crystal & symmetry & system & theory & volume [Å³ per atom] \\
\hline
Mn₂InLi₃O₆ & C2/m & - & PBE+U & 10.2 \\
Zr₄CP₄ & I4/mmm & under biaxial strain of +1.5% in the (001) plane & SevenNet-0 (machine-learned potential) & 24.1 \\